## dissociative (e,2e) reaction of gas-phase RhBr3 leading to neutral RhBr2 and the Br⁺ ion
r2SCAN-D4//ωB97X-D3(BJ) results
remark: not checked against measurements; a ground state's spin is unsure
thermochemical threshold energy at 0 K: 13.81 eV

## (OH + H)/GaN(10-10) (1 OH per top Ga site, 1 H per top N site), etch step *Ga + *OH + HF(g) → *Ga-F + H2O(g) (HF turning OH into H2O), supercell cross-section 0.99 nm²
r2SCAN+rVV10 results
remark: not checked against measurements
adsorption energy before reaction (negative if bound): -0.87 eV
reaction energy (from the separated reactants to the separated products): -0.25 eV
reaction energy (from the separated reactants to the separated products, at the best site found): -0.25 eV
reaction energy (from the separated reactants to the adsorbed products, before desorption): -0.87 eV
desorption energy of the gaseous product: 0.62 eV

## 2H-aluminium nitride, interstitial As (As_{i})
DD-RSH-CAM results
remark: this charge state isn't settled
distance from the As atom to its nearest neighbour, N (charge +3): 1.84 Å
distance from the As atom to its nearest neighbour, N (charge 0): 1.78 Å
distance from the As atom to its nearest neighbour, N (charge -1): 1.86 Å

## reaction Ir(EtCp)(chd)(g) + 69/2 O3(g) → Ir(s) + 13 CO2(g) + 69/2 O2(g) + 17/2 H2O(g), chd: 1,3-cyclohexadiene
ωB97M-V with measured sublimation enthalpies results
remark: this method missed its lab check
reaction enthalpy at 298 K: -140.01 eV

## OH adsorbed on the ScSi (010) face terminated by scandium and silicon (c axis shortest, b axis longest)
RPBE//rev-vdW-DF2 results
remark: the same calculation in rev-vdW-DF2 missed its lab check
formation energy (against H2O(g) and H2(g)): -1.49 eV

## rock salt Al0.75Sc0.25N with B on 12.5% of the cation sites, stress-free, one quasi-random Al30Sc12B6N48 cell
r2SCAN+rVV10 results
remark: this method missed its lab check
energy relative to the wurtzite phase: 159.3 meV per formula unit

## corundum (aluminium oxide), H–C complex (H_{i}–C_{O}), charge 0, spin 1/2, about C1 symmetry, nucleus: Al with 5 O at 1.83 to 2.04 Å and 1 C at 2.08 Å, 2.08 Å from the atom with the most spin
HSE06 results
remark: the isotropic part lacks core polarization
principal ²⁷Al hyperfine value (smallest in size): 62.8 MHz
principal ²⁷Al hyperfine value (middle in size): 62.9 MHz
principal ²⁷Al hyperfine value (largest in size): 94.0 MHz

## molybdenite (molybdenum(IV) sulfide) (P6_3/mmc, hexagonal), O incorporated on the S sublattice (O_{S})
DD-RSH-CAM results
only stable charge: 0.00 e

## silicon in place of carbon close to where SiO2 meets the polar surfaces of the 4H polytype of SiC, 0.4 Å inside 4H-SiC from interface 2, where its C face (000-1) meets SiO2, site bonded to 4 Si
r2SCAN results
remark: one site in one model; one charge is only metastable; includes a wider rearrangement of the stack; not converged with the cell's size; the same calculation in HSE06 missed its lab check
transition level above valence band of 4H-SiC (0/-2): 3.27 eV

## Si-F bond breaking in SiF3-F (etchant: H3PO4, solvent: water), extra explicit waters: 3, etchant: 1 M, mechanism: associative
PBE0-D3(BJ)/SMD//B3LYP-D4 results
remark: this method missed its lab check
Gibbs energy barrier at 25 °C (largest rise from the reactants or any minimum reached first): 53.2 kJ/mol
log10 of the Eyring rate per bond in s⁻¹ (25 °C, 1 mol/L of etchant): 3.5

## bare (110) surface of rutile TiO2, reaction Ti(tfac)* + Htfac(g) → Ti(tfac)2* + H* (on O) (tfac = trifluoroacetylacetonate) at a top Ti atom (originally bonded to 5 O), 1.15 nm^2 surface supercell
RPBE//r2SCAN+rVV10 results
remark: not checked against measurements; a state may be metastable; sensitive to the slab's thickness
reaction energy of the ligand's uptake: 1.28 eV

## 4H-carborundum (P6_3mc, hexagonal), P–O complex (P_{Si}–O_{C}), 4H polytype, charge +1, Cs symmetry, atom: the defect's O, with 3 Si as neighbours
r2SCAN results
single-atom (Einstein) wavenumber (stiffest axis, with all other atoms held): 549 cm-1
single-atom (Einstein) wavenumber (middle axis, with all other atoms held): 532 cm-1
single-atom (Einstein) wavenumber (softest axis, with all other atoms held): 434 cm-1

## reaction SiH2Cl* → SiH2* + Cl* on Si-terminated ZrSi2(021) (axes c < a < b)
harmonic transition-state theory on rev-vdW-DF2 results
remark: this method missed its lab check on barriers; the barrier may be too low, as DFT didn't follow the whole path
log10 of the forward rate constant in s⁻¹ (200 °C): 9.3
log10 of the forward rate constant in s⁻¹ (300 °C): 9.8
log10 of the forward rate constant in s⁻¹ (400 °C): 10.1
log10 of the backward rate constant in s⁻¹ (300 °C, per site at unit coverages): 4.8

## cobalt monosilicide (P2_13, cubic), V_Co–O complex, O adjacent to 2 Si and 1 Co
r2SCAN results
remark: rough, from a coarse k-mesh
relaxation volume: 3.3 Å³

## Ge-doped 4H-SiC (P6₃mc, 3.0×10²¹ cm⁻³, 6.25% of C sites substituted), dopants: neutral and periodic, site: hexagonal, neighbors: 4 Si, lattice: undoped r2SCAN, site symmetry: 3m, SOC: off
r2SCAN results
remark: not checked against measurements; another form is close in energy, and other methods may prefer it
number of free carriers per dopant in the host's bands: 0.00

## rutile-type TiO2 with 1 Si substituted for Ti per 8 formula units, (001) film at +2% biaxial strain, space group C2, the ideal rutile cell's axes a ≤ b, single domain at 0 K and fixed strain
r2SCAN+rVV10 with PBEsol's Born charges and ε∞ results
remark: this method missed its lab check; functionals disagree on how polar it is; the cell is polar, so this may be a frozen ferroelectric's response; undoped rutile TiO2 comes out much too soft
mean static permittivity: 89.2
static permittivity normal to the film: 94.5
static permittivity along a: 86.5
static permittivity along b: 86.5
static permittivity along c: 94.5